Calculated properties

gaseous Pt(OAc)2, name: bis(acetato)platinum; G0W0@ωB97X-D3(BJ)//ωB97X-D3(BJ) (remark: not checked against measurements); BE of occupied level 7 (levels counted from the highest, degeneracies grouped) 12.0 eV; BE of occupied level 8 (levels counted from the highest, degeneracies grouped) 12.3 eV; BE of occupied level 9 (levels counted from the highest, degeneracies grouped) 12.7 eV; BE of occupied level 10 (levels counted from the highest, degeneracies grouped) 13.5 eV; BE of occupied level 11 (levels counted from the highest, degeneracies grouped) 14.4 eV; BE of occupied level 12 (levels counted from the highest, degeneracies grouped) 14.8 eV